Calculated properties

As2Ba2CuLi (P-6m2) | DFT (PBEsol) | hole mass (harmonic mean over directions) 0.125 m_e
K2NiF4-type dicalcium silicate, pressurized to 4 GPa | rMS-RPBEl | hole mass (harmonic mean over directions) 1.081 m_e
AuCa2P (R3m) | N12 (remark: doubtful) | hole mass (harmonic mean over directions) 1.217 m_e
AlLaO6P2 (R-3m), pressurized to 5 GPa | DFT (PBEsol) (remark: doubtful) | hole mass (harmonic mean over directions) 1.819 m_e
Cd3HgS4 (Amm2), +1.5% biaxial strain in the (010) plane | DFT-LDA | hole mass (harmonic mean over directions) 0.306 m_e | energy relative to the unstrained cell 2.776 meV/atom | mean in-plane stress, positive in tension 1.190 GPa
ordered In0.75Ga0.25PO4 (C2) | r2SCAN meta-GGA (remark: doubtful) | hole mass (harmonic mean over directions) 8.132 m_e
BeMg2S2Te (Cmc21) | r2SCAN meta-GGA (remark: doubtful) | hole mass (harmonic mean over directions) 0.682 m_e
O6ScY3 (R-3) | r2SCAN meta-GGA (remark: doubtful) | hole mass (harmonic mean over directions) 1.556 m_e